Calculated properties

Calculations on rhombohedral La8AsP3Se4 in #166 with r2SCAN+rVV10 yield a band center ε_4p − E_F of occupied As states of -2.55 eV, a P 3p orbital occupancy per atom of 3.8, a band center ε_3p − E_F of occupied P states of -2.62 eV, a Se 4p orbital occupancy per atom of 4.5 and a band center ε_4p − E_F of occupied Se states of -4.13 eV.